First-principles data

compound & symmetry & measured & functional & remark & ΔH$_{f}$ [eV/atom] \\
\hline
ZrNbGaC & P-6m2, no. 187 & - & PET-OMat-S (machine-learned potential) & - & -0.66 \\
C5FeSe5 & C2/c & - & LDA & - & 1.18 \\
α-B2O3 & P3121 & formation enthalpy = -1272.8 kJ/mol (hexagonal, 298 K) & MACE-MPA-0+D3(BJ) (machine-learned potential) & - & -2.56 \\
MgCr$_{2}$Cl$_{6}$ & C2/m, no. 12 & - & LDA & doubtful: it includes the strain energy of another functional's geometry & -1.42 \\